## B-tantalum pentoxide (space group No. 15), point defect Se_O, occupying 8f with 2 Ta neighbours at an average 1.92 Å
r2SCAN results
distance from the Se atom to its nearest neighbour, Ta (charge 0): 2.33 Å
displacement of the Se atom from the lattice site (charge 0): 0.73 Å

## substrate-free alpha-Al2O3 film (R-3c corundum) with (10-10) orientation and 12 layers of cations, indices for (a, b, c) = (4.8, 4.8, 13.0) Å, 2 H2O(ads) per 62 Å² on each side
PBEsol on r2SCAN+rVV10 geometries results
remark: not checked against measurements; sensitive to the arrangement of H
magnitude of the difference between its faces' vacuum levels: 0.00 eV

## gas-phase dissociative ionization e⁻ + 4-ClC6H4NH2 → C6H5ClN (SMILES [NH]c1ccc(Cl)cc1) + H⁺ + 2 e⁻, parent molecule: 4-chloroaniline
r2SCAN-D4//ωB97X-D3(BJ) results
thermochemical threshold energy at 0 K: 17.28 eV

## dissociation of aqueous [Si(OH)4] into H⁺ and [SiO(OH)3]⁻
r2SCAN-D4/SMD//B3LYP-D4 with no outer waters and a literature proton hydration energy results
remark: the same calculation in ωB97M-V/SMD missed its lab check; the method's mean absolute error on like measurements is 4.0 log units
pKa at 25 °C: 13.8

## SeBr2⁻ + O dissociation channel of electron attachment to an isolated SeOBr2 molecule
PBE0-D3(BJ)//ωB97X-D3(BJ) results
remark: not checked against measurements
thermochemical threshold energy at 0 K: 0.98 eV

## InGaZnO4 (amorphous, low density, 4.75 g/cm³), O atom (bonded to 2 In and 1 Ga; 2.88 Å from the defect) at an O vacancy (charge +2; the missing O was bonded to 1 In and 2 Ga; nearest metals Ga at 1.9 Å, Ga at 2.0 Å, In at 2.4 Å, Ga at 3.3 Å and Ga at 3.5 Å)
LAK on r2SCAN geometries results
remark: such values missed their lab check; a learned potential made the glass
quadrupole coupling C_Q of ¹⁷O: 4.97 MHz

## reaction Ru(Me-amd)2(CO)2* + H* → Ru(Me-amd)(CO)2* + HMe-amd* on Ru(0001) precovered with 10.1 H per nm², 1.59 nm² cell, HMe-amd: N,N'-dimethylacetamidine, Me-amd: N,N'-dimethylacetamidinate
RPBE//rev-vdW-DF2 results
remark: the search may have missed a lower arrangement of the layer; the clean surface's value is doubtful; the barrier may be too low, as DFT didn't follow the whole path; DFT didn't follow the whole path; the clean surface's cell may differ in width
energy of the transition state less that on the clean surface, both relative to the gas: 0.93 eV

## HfO2(-111) (monoclinic, fluorinated, 18.3 F/nm²), one impact of a neutral 5 eV H atom, incident along the normal, aimed at a point 0.1 Å from the highest Hf atom, on a line that passes 0.54 Å from F 1.8 Å above the top and 0.10 Å from Hf at the top, slab at 0 K, depths below the host's highest atom, negative above it
r2SCAN molecular dynamics results
remark: the total energy wasn't well conserved; one trajectory, not a mean
kinetic energy of the projectile (at 11.8 fs): 3.91 eV
kinetic energy of the projectile (at 14 fs): 4.10 eV
kinetic energy of the projectile (at 21 fs): 4.20 eV
kinetic energy of the projectile (at 27.9 fs): 3.29 eV
kinetic energy of the projectile (at 34.8 fs): 4.21 eV
kinetic energy of the projectile (at 41.4 fs): 4.29 eV

## magnesium-doped wurtzite ZnO (33.3% of cation sites), zero pressure, one Zn32Mg16O48 SQS, single-domain state
r2SCAN+rVV10 results
remark: not checked against measurements
piezoelectric constant e33: 1.45 C/m²
piezoelectric constant e31: -0.66 C/m²
piezoelectric constant e15: -0.49 C/m²
piezoelectric constant e31,f of a clamped film: -1.47 C/m²

## gaseous Ni(iPr-amd), name: (N,N'-diisopropylacetamidinato)nickel
r2SCAN-D4//ωB97X-D3(BJ) results
remark: not checked against measurements; lacks the spin-orbit correction
adiabatic electron affinity (the anion is rearranged): 0.54 eV

## wurtzite CoO(0001) with 5.7 bridging OH per nm² (a model of cobalt's native oxide), reaction O-H* + Hf(NEtMe)4 → O-Hf(NEtMe)3* + HNEtMe (Hf(NEtMe)4 = tetrakis(ethylmethylamido)hafnium), 1.40 nm² cell
HSE06-D3(BJ)//r2SCAN+rVV10 results
remark: r2SCAN+rVV10 missed its lab check on barriers; includes a rearrangement of the surface
activation barrier (from the adsorbed state): 0.18 eV

## Hf/C co-substituted B1-AlN (Hf on 4.17% of cation sites, C on 4.17% of anion sites), unstressed, disorder represented by a single Al46Hf2C2N46 quasirandom cell
r2SCAN results
remark: the same calculation in r2SCAN+rVV10 missed its lab check
energy relative to the wurtzite phase: 343.5 meV per formula unit